First-principles data

4H-silicon carbide, pair made of vanadium replacing Si and Cl replacing C, 4H polytype, charge -1, Cs symmetry, atom: the defect's Cl, with 3 Si and 1 V as neighbours by r2SCAN => ωE (stiffest axis, all other atoms clamped) 309 cm-1, single-atom vibrational frequency along the axis of intermediate stiffness with all other atoms frozen 300 cm-1, ν̃_E (softest axis, all other atoms fixed) 253 cm-1
ferroelectric orthorhombic hafnium dioxide, nearest-neighbor Ta_Hf–C_O pair, charge -1, at a 4-fold site of O, C1 symmetry, atom: the defect's C, with 1 Ta, 3 Hf and 4 O as neighbours by r2SCAN => ωE (stiffest axis, all other atoms clamped) 899 cm-1, single-atom vibrational frequency along the axis of intermediate stiffness with all other atoms frozen 662 cm-1, ν̃_E (softest axis, all other atoms fixed) 605 cm-1
α-Al2O3 (space group R-3c), P on Al's site, charge 0, C3 symmetry, atom: the defect's P, with 3 O as neighbours by HSE06 at r²SCAN's lattice => highest single-atom vibrational wavenumber in a 80-site cell with one k-point and all other atoms frozen 478 cm-1
diamond cubic Si (space group Fd-3m), S on Si's site next to interstitial F, charge +1, C1 symmetry, atom: the defect's F, with 1 Si as neighbours by r2SCAN => ωE (stiffest axis, all other atoms clamped) 676 cm-1, single-atom vibrational frequency along the axis of intermediate stiffness with all other atoms frozen 120 cm-1, ν̃_E (softest axis, all other atoms fixed) 102 cm-1